First-principles data

formula	symmetry	case	method	density of states within about 0.2 eV of the Fermi level [states/eV per atom]
TaNbAu2	Cmm2	(010) surface, 8.4 Å film	optB88-vdW	0.754